[a learned potential (on structures that it relaxed and DFT didn't)] ScZr3N4 (Pm-3m), ion: H, by: interstitial, directions: 1: MLIP migration barrier of interstitial H along the lowest-energy path = 1.14 eV